Computed values

- Y₆In₅Sn (Immm, No. 71): r2SCAN meta-GGA unscreened plasma energy of free electrons 3.80 eV, least unscreened plasma energy over polarisations 3.59 eV, lowest plasmon 12.62 eV, plasmonic quality −ε1/ε2 at 633 nm 0.19, sunlight absorbed by an opaque piece 38 %, daylight through a 10 nm film 20 %
- PtCu5Au4 (P4/mmm): r2SCAN meta-GGA unscreened plasma energy of free electrons 7.30 eV, least unscreened plasma energy over polarisations 7.18 eV, plasmonic quality −ε1/ε2 at 633 nm 0.78, sunlight absorbed by an opaque piece 26 %, daylight through a 10 nm film 33 %, width of hyperbolic range 0.00 eV
- Co₂Pd₄As₃ (Amm2, No. 38): r2SCAN meta-GGA unscreened plasma energy of free electrons 3.23 eV, least unscreened plasma energy over polarisations 2.35 eV, lowest plasmon 19.00 eV, sunlight absorbed by an opaque piece 44 %, daylight through a 10 nm film 22 %, width of hyperbolic range 0.00 eV
- Sc₃CuAl₃Si₂ (P-62m, No. 189): r2SCAN meta-GGA unscreened plasma energy of free electrons 3.59 eV, least unscreened plasma energy over polarisations 2.67 eV, lowest plasmon 15.96 eV, sunlight absorbed by an opaque piece 45 %, daylight through a 10 nm film 20 %, width of hyperbolic range 0.00 eV